* Co₂Si (space group Pnma, No. 62), random distribution of Co on the Si sublattice, orientational average without atomic motion, starting from ferromagnetic order, defects on 9% of silicon positions or 3.1 out of 100 sites in the crystal: LDA + Kubo-Greenwood on PBEsol geometries (remark: may be somewhat high, as the method gives the perfect crystal a resistivity too; unreliable and perhaps mostly an artifact, as the method gives even the perfect crystal a sizable resistivity; the host has few or slow carriers, so it may be off severalfold; functionals differ widely on it; any ferromagnetism of this host is weak, and may not be real) residual resistivity of one spin channel alone (spin parallel to the starting moments) 160 μΩ cm, residual resistivity of one spin channel alone (spin antiparallel to the starting moments) 320 μΩ cm
* Ni₃Al (space group Pm3̄m, No. 221), antisite mixing between the sublattices, long-range order 0.74, with 1 for full order and 0 for random, initialized ferromagnetically, frozen ions, averaged over crystal directions: LDA + Kubo-Greenwood on PBEsol geometries (remark: not checked against measurements; spin-orbit coupling, which is left out, would probably raise it; functionals differ widely on it; any ferromagnetism of this host is weak, and may not be real) residual resistivity of one spin channel alone (spin parallel to the starting moments) 140 μΩ cm, residual resistivity of one spin channel alone (spin antiparallel to the starting moments) 160 μΩ cm